First-principles data

Formula & Space group & System & Theory & Remark & Result \\
\hline
Bi2ScFeO6 & R3 & 2 + 2 superlattice & SevenNet-l3i5 (machine-learned potential) & - & V/N 13.4 Å³ per atom \\
Pb$_{2}$TeSe & P4/nmm & - & revPBE & doubtful: it includes the strain energy of another functional's geometry & E$_{form}$ -0.47 eV atom⁻¹ \\
VCrS$_{4}$ & P222$_{1}$ & 2/2 superlattice & DFT-PBE & - & E$_{form}$ -0.50 eV atom⁻¹ \\
TaVNb$_{2}$N$_{4}$ & Pmm2 & 1/1 superlattice & DFT-PBE & doubtful: it includes the strain energy of another functional's geometry & E$_{form}$ -1.10 eV atom⁻¹ \\